Calculated properties

| Crystal | System | Method | Remark | Energy per metal atom referenced to the bulk phase of the metal [eV] | Average binding energy per atom of the supported cluster, free-atom reference (positive = bound) [eV] |
|---|---|---|---|---|---|
| a 3-atom Co cluster on bare α-MoO3(010) | lowest form found, unreacted with the surface | rev-vdW-DF2 | the same calculation in r2SCAN+rVV10 missed its lab check | 1.16 | 4.01 |